{"compound": "Hg3S2Se", "space_group": "P3m1", "method": "r2SCAN", "energy of formation [eV/atom]": -0.23}
{"compound": "Mn2P", "space_group": "P-62m", "system": "spins ferromagnetic", "method": "LDA", "remark": "doubtful: it relaxed to a cell whose proportions differ from the given one's by over 8%", "energy of formation [eV/atom]": -0.55}
{"compound": "ordered Ga0.125Al0.875", "space_group": "R-3m, no. 166", "method": "r2SCAN", "remark": "doubtful: it includes the strain energy of another functional's geometry", "energy of formation [eV/atom]": 0.02}
{"compound": "ordered Hf0.4Zr0.2Ti0.4N", "space_group": "Imm2, no. 44", "system": "+2% (001) biaxial strain", "method": "vdW-DF-cx", "density of states within about 0.2 eV of the Fermi level [states/eV per atom]": 0.374, "energy relative to the unstrained cell [meV/atom]": 13.90, "mean in-plane stress, positive in tension [GPa]": 9.888}
{"compound": "InCa2", "space_group": "Pnma, no. 62", "system": "+1% (001) biaxial strain", "method": "PBEsol", "density of states within about 0.4 eV of the Fermi level [states/eV per atom]": 0.785, "energy relative to the unstrained cell [meV/atom]": 0.962, "mean in-plane stress, positive in tension [GPa]": 0.588}
{"compound": "TiSi", "space_group": "Cmmm", "method": "PBE+rVV10L", "lowest optical phonon at the zone centre (negative if imaginary) [cm⁻¹]": 130.6}
{"compound": "ordered TiSi0.75Ge0.25", "space_group": "P2/m, no. 10", "method": "MACE-MPA-0 (machine-learned potential)", "remark": "doubtful", "energy of formation [eV/atom]": -0.51}
{"compound": "BiSbTe2", "space_group": "P3m1", "system": "-3.6% biaxial strain in the (0001) plane, other dimensions held", "method": "PBE+D3(BJ)", "energy relative to the unstrained cell [meV/atom]": 29.50, "mean in-plane stress, positive in tension [GPa]": -4.392}
{"compound": "Al3Cu8Ni", "space_group": "I-4m2, no. 119", "method": "PBEsol", "density of states within about 0.4 eV of the Fermi level [states/eV per atom]": 0.347}
{"compound": "GeSe", "system": "sheet, -3% biaxial strain in its plane", "method": "PBE", "remark": "doubtful: the k-points may have missed a band edge, or a crossing of bands", "computed smallest direct gap [eV]": 0.653}
{"compound": "2H-GaSb", "system": "P = 4 GPa", "method": "PBEsol", "volume [Å³/atom]": 26.7}
{"compound": "TiSiC2", "space_group": "R3m, no. 160", "system": "+2% (0001) biaxial strain", "method": "PBEsol", "hole mass (harmonic mean over directions) [m_e]": 1.362, "energy relative to the unstrained cell [meV/atom]": 11.10, "mean in-plane stress, positive in tension [GPa]": 7.483}